DFT results

| Crystal | Symmetry | System | Theory | Result |
|---|---|---|---|---|
| trigonal Ru5Ir2Ni3 | P3m1, #156 | Mo substitutional on Ru (MoRu) (site 5 of 5), 20% Mo doping | r²SCAN | density of states N(E) averaged over approximately E_F ± 0.4 eV 0.949 states/eV per atom; spin polarization P close to the Fermi level -26.67 %; total magnetic moment per cell 2.51 μB; largest atomic spin magnetic moment 0.828 μB |
| TaNbC | P3m1 | - | vdW-DF-C09 | density of states N(E) averaged over approximately E_F ± 0.4 eV 0.375 states/eV per atom |
| Pd2Au5Ag | Pbam | neutral Pd vacancy, 32-atom cell | HSE | density of states N(E) averaged over approximately E_F ± 0.4 eV 0.234 states/eV per atom |
| monoclinic Ba6Au3Cu9Zn2As10 | P2, #3 | two solute atoms far from each other | HSE | density of states N(E) averaged over approximately E_F ± 0.4 eV 0.195 states/eV per atom |